DFT-r2SCAN predicts that a complex of H at an interstitial site and N at an interstitial site in baddeleyite-type hafnia (charge state 0) has a Bader charge on a single O atom at 1.7 Å from the defect centre of -0.88 e, a Bader charge on a single O atom at 2.3 Å from the defect centre, the lower of 2 distinct values there of -1.37 e, a q_Bader(O) for one atom 2.3 Å from the defect center (higher of 2 distinct values at this distance) of -1.29 e, a Bader charge on a single Hf atom at 2.3 Å from the defect centre of 2.63 e, a Bader charge on a single O atom at 2.5 Å from the defect centre of -1.36 e and a Bader charge on a single Hf atom at 2.5 Å from the defect centre of 2.62 e.

DFT-r2SCAN predicts that a complex of a substitutional Zr impurity at the Si site and H at an interstitial site in alpha-quartz silica (P3₂21) (charge state +1) has a Bader charge on a single O atom at 3.1 Å from the defect centre of -1.61 e, a q_Bader(O) averaged over 3 atoms 3.4 Å from the defect center of -1.62 e, a Bader charge on a single Si atom at 3.6 Å from the defect centre of 3.22 e, a Bader charge on a single O atom at 3.6 Å from the defect centre of -1.62 e, a q_Bader(Si) averaged over 2 atoms 3.9 Å from the defect center of 3.23 e and a Bader charge on a single O atom at 3.9 Å from the defect centre of -1.62 e.

r²SCAN on r²SCAN+rVV10 geometries predicts that a surface O atom (bonded to H and Zr, and to Mo of the adsorbate; 0.8 Å above the adsorbate-free surface's top heavy atom) beside intact adsorbed MoO2Cl2 on hydroxyl-covered monoclinic ZrO₂(1̄11) with a bridging OH density of 4.5 × 10¹⁴ cm⁻² (adsorbed at a surface density of 0.75 × 10¹⁴ per cm²) (remark: a bond of the surface opens) has a net Bader charge of the oxygen atom in the ground state of -1.28 e and a QTAIM charge of O in the presence of the core hole, including the hole's charge of -0.85 e.

DFT-r2SCAN predicts that a vacancy of O in bixbyite In2O3 (Ia-3) (charge +2, atom: O with 4 In at 2.06 to 2.43 Å, 2.8 Å from the defect) has a net Bader charge on O in the ground state of -1.28 e and a defect-induced change in the Bader charge on oxygen of 0.01 e.

r²SCAN on r²SCAN+rVV10 geometries predicts that a surface O atom (bonded to Ga and In, and to Al of the adsorbate; 0.1 Å below the adsorbate-free surface's top heavy atom) beside intact adsorbed AlMe3 on pristine am-InGaZnO₄ surface (adsorbed at a surface density of 0.86 × 10¹⁴ per cm²) (remark: one small patch, and a learned potential made the glass; at best metastable, as a reacted form is lower) has a net Bader charge of the oxygen atom in the ground state of -1.41 e and a QTAIM charge of O in the presence of the core hole, including the hole's charge of -0.84 e.

r²SCAN on r²SCAN+rVV10 geometries predicts that a surface O atom (bonded to H and 2 Al, and to Al of the adsorbate; donating 2 H bonds to O; 0.1 Å above the adsorbate-free surface's top heavy atom) beside the adsorbed product of the step O-AlMe2* + H2O → O-AlMe(OH)* + CH4 (earlier: AlMe3 monomer binds at O-H and loses Me as CH4) on hydroxylated α-Al2O3(0001), with 15.3 bridging OH per nm² (coverage 0.73 per nm²) (remark: the product may have lower forms) has a net Bader charge of the oxygen atom in the ground state of -1.56 e and a QTAIM charge of O in the presence of the core hole, including the hole's charge of -0.95 e.